Simulation summary

We ran transition-state theory on r2SCAN+rVV10 on bis(dimethylamino)dimethylsilane adsorbed on disordered RuO2/Ru(0001) with 3.8 OH nm⁻², a stand-in for ruthenium's native oxide (simulation cell cross-section 1.57 nm²) (remark: not checked against measurements; includes a change of the surface's moments; includes a rearrangement of the surface; one patch of a glass that a learned potential made) and found that its Arrhenius desorption activation energy of the intact molecule at 250 °C is 1.48 eV, its log₁₀ of the Arrhenius prefactor for desorption of the intact molecule, in s⁻¹, at 250 °C is 20.2, its log10 k_des (k_des in s⁻¹) for desorption of the intact molecule at 150 °C is 2.5, its log10 k_des (k_des in s⁻¹) for desorption of the intact molecule at 250 °C is 5.9, its log10 k_des (k_des in s⁻¹) for desorption of the intact molecule at 350 °C is 8.2 and its log10 k_des (k_des in s⁻¹) for desorption of the intact molecule at 450 °C is 9.8.
When a Ga atom (neighbours O at 1.95, 1.99 and 2.02 Å; H at 1.56 and 1.85 Å; nearest metal Ga at 2.94 Å; 1.56 Å from the defect) at an O vacancy holding two H (charge 0; as two H on metals; the missing O was bonded to 1 Ga and 2 Zn; nearest metals Ga at 1.8 Å, Zn at 2.0 Å, Zn at 2.8 Å, In at 2.9 Å and Ga at 3.7 Å) in amorphous InGaZnO4 with a low mass density of 4.75 g cm⁻³ is calculated with HSE06 ΔSCF on r2SCAN geometries (remark: not checked against measurements; a learned potential made the glass), the ΔBE(Ga 2p) relative to the Ga mean in the defect-free film is -0.01 eV.